First-principles data

| formula | symmetry | case | functional | remark | result |
|---|---|---|---|---|---|
| rhombohedral LuLiC2O6 | R-3 | [0001] axis strained uniaxially by +2.4% | WC | - | calculated Eg 4.4 eV |
| tetragonal AgLaBa2F8 | I4/mmm | - | TASK | - | calculated lowest direct band-gap energy E_dir 5.599 eV |
| tetragonal ScK2F5 | P4/mmm | - | HSE06 | - | effective mass of electrons 0.63 m_e |
| tetragonal WSc | P4/nmm | constrained to the TiW lattice | PBEsol | - | average DOS within approximately ±0.2 eV of the Fermi level 0.809 states/eV per atom; average band velocity magnitude at EF 3.886 10⁵ m/s; orientationally averaged unscreened plasma frequency 5.072 eV; intraband plasma energy for polarisation parallel to the basal plane 5.515 eV; bare c-axis plasma frequency ωp,c 4.040 eV; ρ × λ (directional average) 9.993 10⁻¹⁶ Ω m² |
| monoclinic BiYK2Se4 | P2/m | - | r2SCAN | - | static k value 20 |
| La2Zn2AlGa | Cm | - | PET-MAD-S 1.6 (machine-learned potential) | - | polycrystalline shear modulus in the Voigt-Reuss-Hill approximation 30.06 GPa; Young's modulus (Voigt–Reuss–Hill average) 74.79 GPa; Γ-point frequency of the computational cell's topmost phonon branch 245.1 cm-1; formation energy referenced to the Imm2 phases of LaZnAl and LaZnGa -0.104 meV atom⁻¹; VRH Poisson's ratio 0.244; polycrystalline longitudinal sound velocity 3.815 km s⁻¹ |
| trigonal SnNbS2Se2 | P-3m1 | -1.2% (0001) biaxial strain | r²SCAN+D3(BJ) | - | strain perpendicular to the (0001) plane 0.817 % |
| AlIn3N4 | P-43m | - | rSCAN | - | cell volume per atom 14 Å³ per atom |
| rhombohedral GaScN2 | R-3m | [0001] axis strained uniaxially by -2% | r2SCAN | - | cell volume per atom 10 Å³ per atom |
| Sn3STe3Se2 | P1 | - | rVV10 | - | cell volume per atom 29 Å³ per atom |
| trigonal Nb3Ta2CN4 | P3m1 | - | MACE-MPA-0 (machine-learned potential) | without LO-TO splitting | maximum zone-center phonon frequency (no LO-TO splitting) 532 cm-1 |
| CsKSb2SSe3 | P1 | -1.5% biaxial strain in the (001) plane | r2SCAN | - | distance from cesium to the furthest atom in its first coordination sphere 3.707 Å; strain perpendicular to the (001) plane 0.646 % |